interstitial F in amorphous Ga-Zn oxide (Ga:Zn = 1:2), charge -1, as a fluoride ion, with F bonded to Zn at 2.04 Å, Zn at 2.11 Å, Zn at 2.15 Å by r²SCAN (remark: a learned potential made the glass) => highest local vibrational mode frequency of the defect (harmonic, frozen host) 328 cm⁻¹, atoms-in-molecules (AIM) charge on that fluorine atom -0.80 e
aqueous conversion of [TaOCl(OH)3(H2O)]⁻ (distorted octahedral, singlet) to [TaOCl(OH)3]⁻ (square pyramidal, singlet), water gained or lost referenced to the liquid by ωB97M-V/SMD//B3LYP-D4 with no outer waters (remark: not checked against measurements) => ΔG° at 25 °C 3.7 kJ mol⁻¹
H2S adsorbed on GaAs(110), with one OH on each top Ga and one H on each top As, coverage 0.74 per nm², reacted: split into SH (on Ga) and H (on O), 1 S-H bond opened by ωB97M-V//r2SCAN+rVV10 (remark: not checked against measurements; the surface is metastable, as it has a lower form; other products may be lower) => reaction energy for chemisorption from the gas, with reaction at the surface (negative = exothermic) -0.58 eV
cristobalite-like GeSe2 (I-42d), As on Ge's site, with the pure elements as reservoirs by rev-vdW-DF2 with HSE06 band edges (remark: not checked against measurements) => formation energy (EF = Eg/2) 1.10 eV, favored charge state for the Fermi level at the gap center -1 e
MoI₃(a) → MoI₂(a) + I(a) on the Si-terminated (112) face of the tetragonal polymorph of MoSi₂ by harmonic transition-state theory on optB88-vdW//rev-vdW-DF2 (remark: the same calculation in rev-vdW-DF2 missed its lab check on barriers) => lg(k_fwd/s⁻¹) at 200 °C 12.1, lg(k_fwd/s⁻¹) at 300 °C 12.1, lg(k_fwd/s⁻¹) at 400 °C 12.1, log₁₀(k_−1/s⁻¹), reverse step, per site with θ = 1 for each reacting adsorbate, T = 300 °C 9.9
CTi (Fm-3m, no. 225), substitutional Co on the C site (Co_C) by r²SCAN => partial charge on cobalt from Bader analysis -0.58 e, local magnetic moment on Co 0.76 Bohr magnetons, Ω_rel 9.9 Å^3, minimum Co-Ti distance 2.11 Å, minimum Co-C distance 2.23 Å
B₂Ni₃Zn (C2/m, no. 12), crystal structure from r²SCAN, cell edges b, c, a in order of increasing length by PBEsol + Boltzmann transport with a constant mean free path (remark: the same calculation in r2SCAN missed its lab check) => directional mean of the ordinary Hall coefficient for ωcτ ≪ 1 at 295 K (RH < 0 for electrons) 0.069 ×10⁻¹⁰ m³/C
bare W(100), one impact of a neutral 8 eV He atom, incident along the normal, on a line that passes 1.63 Å from W at the top and 1.06 Å from W 1.5 Å below the top, slab at 0 K, at the moment of the greatest force on the projectile by r2SCAN+rVV10 on r2SCAN geometries (remark: not checked against measurements; one trajectory, not a mean) => relative potential energy (reference: substrate at rest, projectile far from the surface) 6.74 eV
monoclinic HfO₂ (P2₁/c, no. 14), substitutional Ti on the Hf site (Ti_Hf), neutral defect, directionally averaged by PBEsol (partly with r2SCAN force constants) + T-matrix and Boltzmann transport (remark: the same calculation in r2SCAN missed its lab check; the host's anharmonic force constants fit less well than usual) => defect concentration for a 10% reduction in lattice thermal conductivity at 300 K 1.6e+20 cm⁻³
loss of one F atom from adsorbed SiHF₂ to the Co/Si-terminated CoSi(100) surface, leaving SiHF* and F* by harmonic transition-state theory on RPBE//rev-vdW-DF2 => lg(k_fwd/s⁻¹) at 200 °C 5.2, lg(k_fwd/s⁻¹) at 300 °C 6.5, lg(k_fwd/s⁻¹) at 400 °C 7.4, log₁₀(k_−1/s⁻¹), reverse step, per site with θ = 1 for each reacting adsorbate, T = 300 °C 10.8
CH₃CH(CH₃)NCHCH(ads) → CH₃C(CH₃)NCHCH(ads) + H(ads) on Si-terminated NiSi₂(111) by harmonic transition-state theory on r2SCAN+rVV10//rev-vdW-DF2 (remark: the same calculation in rev-vdW-DF2 missed its lab check on barriers) => lg(k_fwd/s⁻¹) at 200 °C -1.5, lg(k_fwd/s⁻¹) at 300 °C 0.9, lg(k_fwd/s⁻¹) at 400 °C 2.7, log₁₀(k_−1/s⁻¹), reverse step, per site with θ = 1 for each reacting adsorbate, T = 300 °C 6.9
Ge(111):H (1 H per top Ge), etch step (*Ge)SiHF2 + HCl(g) → *GeH + SiHClF2(g) (HCl breaking the last Si-Ge back bond), lateral cell size: 1.25 nm² by transition-state theory on HSE06-D3(BJ)//r2SCAN+rVV10 (remark: r2SCAN+rVV10 missed its lab check on barriers) => log10(r/s⁻¹) for barrier crossing per vacant site from the gas at 1 Torr and 25 °C -17.1, log10(r/s⁻¹) for barrier crossing per vacant site from the gas at 1 Torr and 250 °C -8.8, log10(r/s⁻¹) for barrier crossing per vacant site from the gas at 1 Torr and 600 °C -4.3, log₁₀[k(25 °C)/s⁻¹] for reaction from the adsorbed complex -11.3, log₁₀[k(250 °C)/s⁻¹] for reaction from the adsorbed complex -1.7
Pca2_1 ZrO₂ (101) slab in vacuum (8 cation layers), bare slab, polar direction along c by r2SCAN+rVV10 (remark: not checked against measurements; it may have no barrier to the lower form; only metastable) => cation interlayer distance d_1,2, counted from the positive polar face 1.402 Å, cation interlayer distance d_2,3, counted from the positive polar face 2.013 Å, cation interlayer distance d_3,4, counted from the positive polar face 1.773 Å, cation interlayer distance d_4,5, counted from the positive polar face 1.796 Å, cation interlayer distance d_5,6, counted from the positive polar face 1.889 Å, cation interlayer distance d_6,7, counted from the positive polar face 1.941 Å
pristine NiAl(110), Si atom (in CH3Cl2Si; bonded to C and 2 Cl, and to Ni of the surface) of reacted SiMeCl3 (split into CH3Cl2Si (on Ni) and Cl (on Al and Ni)), 1.08 nm⁻² coverage by r2SCAN+rVV10 (remark: other products may be lower) => Si-C bond distance 1.86 Å, min. Si-Cl bond distance 2.15 Å, d_max(Si–Cl) 2.18 Å, adsorbate–surface Si–Ni bond length 2.18 Å, height above the topmost non-hydrogen atom of the adsorbate-free surface 2.1 Å
the gas-phase dissociation tBu-dad⁻ → (CH3)3CNCHCHNC(CH2)(CH3)2 + H⁻, parent molecule: 1,4-di-tert-butyl-1,4-diazabutadiene by ωB97M-V//ωB97X-D3(BJ) (remark: not checked against measurements) => D(0 K) 3.75 eV
aqueous half-reaction [CrO2Cl2(H2O)2] + 3 H⁺ + 3 e⁻ ⇌ [CrCl2(OH)(H2O)3] by ωB97M-V/C-PCM//B3LYP-D4 with no outer waters (remark: the same calculation in ωB97M-V/SMD missed its lab check) => standard potential E° vs. SHE 1.76 V